Calculated properties

PbPd2ZrCa in Cmmm, No. 65, at 3 GPa by revPBE -> calculated band gap 0.00 eV
WNaO2 in R-3m, No. 166 by LDA (VWN) -> density of states within about 0.2 eV of the Fermi level 0.219 states/eV per atom, mean Fermi velocity 7.249 10⁵ m/s
PdNi5 in R32, spins alternating (10-10) planes by DFT-PBE -> density 9.451 g/cm³, mean distance to the nearest neighbour 2.507 Å
CoPd in P-6m2 by PW91 -> magnetic moment 1.08 μB/atom [lab value: CoPd (Fm-3m): saturation moment per atom 1.16 μB (extrapolated to 0 K and infinite field, magnetic induction)]
WTeSe, 2D slab by DFT (LDA) (remark: without LO-TO splitting) -> highest zone-center phonon 288 cm-1
Sn2SSe in R-3m, No. 166 by PET-OMat-S (machine-learned potential) -> volume 26.4 Å³/atom
Cr2Br5 in C2/c, No. 15 by DFT (LDA) -> magnetic moment 1.00 μB/atom
MoAg in Pm-3m by DFT-PBEsol -> density of states within about 0.2 eV of the Fermi level 1.403 states/eV per atom
Al3Cu2Ni in P4/mmm, No. 123 by DFT-PBEsol -> formation energy -0.36 eV/atom
BAl3Sb4 in Pmm2, No. 25 by DFT-PBEsol -> longest distance from Sb to its first shell of neighbours 3.159 Å
GaTlS2, 2D slab, isotropic in-plane strain of -1% by DFT-PBEsol -> calculated band gap 1.20 eV
PbSe, 2D slab by DFT-PBEsol -> mean distance to the nearest neighbour 2.794 Å, height between the outermost atoms 2.843 Å, lattice constant a 4.327 Å, mean distance from the Pb site to its 5 nearest neighbours 3.007 Å
CdMnPb2O4 in P4/mmm, No. 123 by vdW-DF-C09 (remark: doubtful: it includes the strain energy of another functional's geometry) -> formation energy -1.23 eV/atom
AlB3P4 in P-43m by DFT (r2SCAN) (remark: without LO-TO splitting) -> highest zone-center phonon 706 cm-1
GePbCSn in Pmm2, No. 25 by optB88-vdW -> calculated band gap 0.00 eV
Al3ScO6 in R3, No. 146 by DFT-PBEsol -> lowest optical phonon at the zone centre (negative if imaginary) 240.2 cm⁻¹